Simulation summary

compound & space group & theory & volume per atom [A^3/atom] \\
\hline
Cu10HfY & Pmmm & DFT-r2SCAN & 14 \\